DFT results

PBEsol predicts that TaTe2 (P63/mmc) has a DOS within ~0.2 eV of E_F of 0.931 states/eV per atom.